DFT results

When a cluster of 6 Sb atoms on Si(111) with each top Si atom bonded to one CH₃ (energetically preferred 3D or upright adsorption geometry) is calculated with r2SCAN+rVV10, the shortest Sb-Sb bond length in the cluster is 2.85 Å, the nearest-neighbour distance to surface H is 3.16 Å, the net atomic charge summed over the cluster, Bader method is 0.04 e, the μ_spin(cluster), Hirshfeld is 0.0 μB and the energy to detach the cluster from the support with its shape held frozen (positive if bound) is 0.61 eV.